First-principles data

Q: What does rev-vdW-DF2 give for Mo(HF)NF<sub>3</sub>* → MoNF<sub>3</sub>* + HF* on the Mo/N-terminated β-Mo<sub>2</sub>N(001) surface (remark: this method missed its lab check)?
A: The reaction barrier measured from the adsorbed reactant is 0.23 eV.

Task: estimate the RPBE//rev-vdW-DF2 result for the reaction SiH2Cl2* → SiHCl2* + H* on Mo(111) (remark: it probably has a faster way to split).
Answer: reaction barrier measured from the adsorbed reactant 0.07 eV and E<sub>a</sub>,app (from the gas-phase reactant) -1.07 eV

Task: estimate the RPBE//rev-vdW-DF2 result for the reaction Zn(hfac)* → Zn* + hfac* on Ru(0001) (hfac: hexafluoroacetylacetonate) (remark: the saddle has no imaginary mode on a rigid slab; an earlier saddle may be higher).
Answer: reaction barrier measured from the adsorbed reactant 0.08 eV

Q: What does optB88-vdW//rev-vdW-DF2 give for MoCl<sub>2</sub>(a) → MoCl(a) + Cl(a) on the Si-terminated (110) face of Mo<sub>3</sub>Si (remark: the same calculation in rev-vdW-DF2 missed its lab check)?
A: The reaction barrier measured from the adsorbed reactant is 0.33 eV.

Task: estimate the r2SCAN+rVV10//rev-vdW-DF2 result for the dissociation of adsorbed C<sub>2</sub>H<sub>2</sub> into adsorbed CHC and H on Ir(211) (remark: the same calculation in rev-vdW-DF2 missed its lab check).
Answer: reaction barrier measured from the adsorbed reactant 0.50 eV and E<sub>a</sub>,app (from the gas-phase reactant) -3.32 eV

Task: estimate the optB88-vdW//rev-vdW-DF2 result for the loss of one H atom from adsorbed Rh(CH<sub>2</sub>CHCH<sub>2</sub>)<sub>3</sub> to the Rh(111) surface, leaving Rh(CH<sub>2</sub>CHCH<sub>2</sub>)<sub>2</sub>(CH<sub>2</sub>CHCH)* and H*, at an oxygen precoverage of 5.1 atoms per nm² (slab area 1.57 × 10⁻¹⁴ cm² per cell) (remark: the same calculation in rev-vdW-DF2 missed its lab check on clean surfaces' barriers).
Answer: reaction barrier measured from the adsorbed reactant 0.88 eV and ΔΔE_TS (covered − clean, each vs. gas phase) 0.08 eV

Task: estimate the r2SCAN+rVV10//rev-vdW-DF2 result for the dissociation of adsorbed CH<sub>3</sub>N(C)CH<sub>2</sub> into adsorbed CH<sub>3</sub>N(C)CH and H on Ni(111) (remark: the same calculation in rev-vdW-DF2 missed its lab check).
Answer: reaction barrier measured from the adsorbed reactant 0.74 eV

Task: estimate the optB88-vdW//rev-vdW-DF2 result for the reaction Ta(CH3O)3(NH)* → Ta(CH3O)3* + NH* on N-terminated ε-TaN(10-11) (remark: the same calculation in rev-vdW-DF2 missed its lab check; the saddle has no imaginary mode on a rigid slab).
Answer: reaction barrier measured from the adsorbed reactant 0.52 eV

Task: estimate the optB88-vdW//rev-vdW-DF2 result for the splitting of SiI<sub>2</sub>CH<sub>3</sub>* into CH<sub>3</sub>* and SiI<sub>2</sub>* on the TaSi<sub>2</sub>(10-12) surface with silicon as the outermost layer (remark: the same calculation in rev-vdW-DF2 missed its lab check).
Answer: reaction barrier measured from the adsorbed reactant 1.08 eV

Task: estimate the optB88-vdW//rev-vdW-DF2 result for the splitting of adsorbed MoOBr<sub>2</sub> into adsorbed MoBr<sub>2</sub> and one oxygen adatom on the silicon-terminated (10-11) plane of hexagonal MoSi<sub>2</sub> (remark: the same calculation in rev-vdW-DF2 missed its lab check).
Answer: reaction barrier measured from the adsorbed reactant 1.23 eV

Q: What does RPBE//rev-vdW-DF2 give for CH<sub>2</sub>* dissociation to CH* and H* on NiSi(010) with mixed Ni/Si termination (indexed with b < a < c)?
A: The reaction barrier measured from the adsorbed reactant is 0.92 eV.

Task: estimate the r2SCAN+rVV10//rev-vdW-DF2 result for the reaction CH3Cl* → CH3* + Cl* on Si-terminated C54-TiSi2(111) (remark: the same calculation in rev-vdW-DF2 missed its lab check).
Answer: reaction barrier measured from the adsorbed reactant 1.06 eV and E<sub>a</sub>,app (from the gas-phase reactant) 0.72 eV

Task: estimate the rev-vdW-DF2 result for the decomposition of chemisorbed or physisorbed AlClI<sub>3</sub> to surface-bound AlClI<sub>2</sub> and I on Al/Ir-terminated IrAl(110) (remark: this method missed its lab check; a bond is so stretched that an adsorbate may be little more than its pieces; the saddle has no imaginary mode on a rigid slab; further bonds break past the saddle).
Answer: reaction barrier measured from the adsorbed reactant 0.02 eV

Q: What does RPBE//rev-vdW-DF2 give for the loss of bromine from Al(N(CH<sub>3</sub>)<sub>2</sub>)2Br* to form Al(N(CH<sub>3</sub>)<sub>2</sub>)2* and Br* on aluminum-terminated Al<sub>3</sub>Ta(110)?
A: The reaction barrier measured from the adsorbed reactant is 0.40 eV and the E<sub>a</sub>,app (from the gas-phase reactant) is -1.16 eV.

Q: What does optB88-vdW//rev-vdW-DF2 give for the reaction Al(hfac)(CH3)2* → Al(CH3)2* + hfac* on Al-terminated θ-CuAl2(001) (hfac: hexafluoroacetylacetonate) (remark: the same calculation in rev-vdW-DF2 missed its lab check)?
A: The reaction barrier measured from the adsorbed reactant is 0.82 eV and the E<sub>a</sub>,app (from the gas-phase reactant) is -1.93 eV.

Task: estimate the optB88-vdW//rev-vdW-DF2 result for P2(a) → 2 P(a), RhAl(110), Al/Rh termination (remark: the same calculation in rev-vdW-DF2 missed its lab check; an adsorbate's atoms are at most weakly bonded to each other).
Answer: reaction barrier measured from the adsorbed reactant 0.74 eV